Simulation summary

neutral As atom interacting with a neutral Ta atom in vacuum, lowest electronic state found; scalar-relativistic r2SCAN; highest occupied molecular orbital energy at a separation of 1.4 Å: -4.15 eV; highest occupied molecular orbital energy at a separation of 1.5 Å: -3.77 eV; highest occupied molecular orbital energy at a separation of 1.6 Å: -4.76 eV; highest occupied molecular orbital energy at a separation of 1.8 Å: -5.31 eV; highest occupied molecular orbital energy at a separation of 2 Å: -5.32 eV; highest occupied molecular orbital energy at a separation of 2.2 Å: -5.09 eV
an isolated pair of neutral Co and Xe atoms, lowest electronic state found; scalar-relativistic r2SCAN; highest occupied molecular orbital energy at a separation of 0.3 Å: -2.69 eV; highest occupied molecular orbital energy at a separation of 0.35 Å: -2.27 eV; highest occupied molecular orbital energy at a separation of 0.4 Å: -6.77 eV; highest occupied molecular orbital energy at a separation of 0.45 Å: -2.71 eV; highest occupied molecular orbital energy at a separation of 0.5 Å: -2.12 eV; highest occupied molecular orbital energy at a separation of 0.6 Å: -2.39 eV
neutral Si atom interacting with a neutral As atom in vacuum, lowest electronic state found; scalar-relativistic r2SCAN; highest occupied molecular orbital energy at a separation of 0.2 Å: -4.62 eV; highest occupied molecular orbital energy at a separation of 0.25 Å: -3.58 eV; highest occupied molecular orbital energy at a separation of 0.3 Å: -3.45 eV; highest occupied molecular orbital energy at a separation of 0.35 Å: -3.63 eV; highest occupied molecular orbital energy at a separation of 0.4 Å: -3.33 eV; highest occupied molecular orbital energy at a separation of 0.45 Å: -2.46 eV
neutral F atom interacting with a neutral Hg atom in vacuum, lowest electronic state found; scalar-relativistic r2SCAN; highest occupied molecular orbital energy at a separation of 0.25 Å: -1.96 eV; highest occupied molecular orbital energy at a separation of 0.3 Å: -1.58 eV; highest occupied molecular orbital energy at a separation of 0.35 Å: -1.82 eV; highest occupied molecular orbital energy at a separation of 0.4 Å: -2.87 eV; highest occupied molecular orbital energy at a separation of 0.45 Å: -3.76 eV; highest occupied molecular orbital energy at a separation of 0.5 Å: -4.13 eV
an isolated pair of neutral O and Tl atoms, lowest electronic state found; scalar-relativistic r2SCAN; highest occupied molecular orbital energy at a separation of 0.2 Å: -1.50 eV; highest occupied molecular orbital energy at a separation of 0.25 Å: -1.76 eV; highest occupied molecular orbital energy at a separation of 0.3 Å: -2.19 eV; highest occupied molecular orbital energy at a separation of 0.35 Å: -2.30 eV; highest occupied molecular orbital energy at a separation of 0.4 Å: -2.78 eV; highest occupied molecular orbital energy at a separation of 0.45 Å: -3.41 eV
neutral Li atom interacting with a neutral Cr atom in vacuum, lowest electronic state found; scalar-relativistic r2SCAN; highest occupied molecular orbital energy at a separation of 0.07 Å: -4.02 eV; highest occupied molecular orbital energy at a separation of 0.1 Å: -4.37 eV; highest occupied molecular orbital energy at a separation of 0.125 Å: -3.69 eV; highest occupied molecular orbital energy at a separation of 0.15 Å: -3.18 eV; highest occupied molecular orbital energy at a separation of 0.2 Å: -2.70 eV; highest occupied molecular orbital energy at a separation of 0.25 Å: -2.53 eV
an isolated pair of neutral H and Hf atoms, lowest electronic state found; scalar-relativistic r2SCAN; highest occupied molecular orbital energy at a separation of 0.07 Å: -4.55 eV; highest occupied molecular orbital energy at a separation of 0.1 Å: -4.57 eV; highest occupied molecular orbital energy at a separation of 0.125 Å: -4.54 eV; highest occupied molecular orbital energy at a separation of 0.15 Å: -4.47 eV; highest occupied molecular orbital energy at a separation of 0.2 Å: -4.36 eV; highest occupied molecular orbital energy at a separation of 0.25 Å: -4.18 eV
neutral Li atom interacting with a neutral Ge atom in vacuum, lowest electronic state found; scalar-relativistic r2SCAN; highest occupied molecular orbital energy at a separation of 0.3 Å: -6.62 eV; highest occupied molecular orbital energy at a separation of 0.35 Å: -6.57 eV; highest occupied molecular orbital energy at a separation of 0.4 Å: -6.46 eV; highest occupied molecular orbital energy at a separation of 0.45 Å: -6.27 eV; highest occupied molecular orbital energy at a separation of 0.5 Å: -6.04 eV; highest occupied molecular orbital energy at a separation of 0.6 Å: -5.65 eV
neutral Ti atom interacting with a neutral Zn atom in vacuum, lowest electronic state found; scalar-relativistic r2SCAN; highest occupied molecular orbital energy at a separation of 0.5 Å: -3.92 eV; highest occupied molecular orbital energy at a separation of 0.6 Å: -3.22 eV; highest occupied molecular orbital energy at a separation of 0.7 Å: -4.17 eV; highest occupied molecular orbital energy at a separation of 0.8 Å: -4.17 eV; highest occupied molecular orbital energy at a separation of 0.9 Å: -4.16 eV; highest occupied molecular orbital energy at a separation of 1 Å: -4.12 eV
neutral Cr atom interacting with a neutral Au atom in vacuum, lowest electronic state found; scalar-relativistic r2SCAN; highest occupied molecular orbital energy at a separation of 0.7 Å: -4.15 eV; highest occupied molecular orbital energy at a separation of 0.8 Å: -3.42 eV; highest occupied molecular orbital energy at a separation of 0.9 Å: -3.36 eV; highest occupied molecular orbital energy at a separation of 1 Å: -3.68 eV; highest occupied molecular orbital energy at a separation of 1.1 Å: -4.14 eV; highest occupied molecular orbital energy at a separation of 1.2 Å: -4.00 eV
neutral Cl atom interacting with a neutral Ga atom in vacuum, lowest electronic state found; scalar-relativistic r2SCAN; highest occupied molecular orbital energy at a separation of 1.1 Å: -4.40 eV; highest occupied molecular orbital energy at a separation of 1.2 Å: -4.59 eV; highest occupied molecular orbital energy at a separation of 1.3 Å: -4.79 eV; highest occupied molecular orbital energy at a separation of 1.4 Å: -5.00 eV; highest occupied molecular orbital energy at a separation of 1.5 Å: -5.22 eV; highest occupied molecular orbital energy at a separation of 1.6 Å: -5.46 eV
neutral Rb atom interacting with a neutral Ta atom in vacuum, lowest electronic state found; scalar-relativistic r2SCAN; highest occupied molecular orbital energy at a separation of 2.4 Å: -2.90 eV; highest occupied molecular orbital energy at a separation of 2.6 Å: -2.81 eV; highest occupied molecular orbital energy at a separation of 2.8 Å: -2.66 eV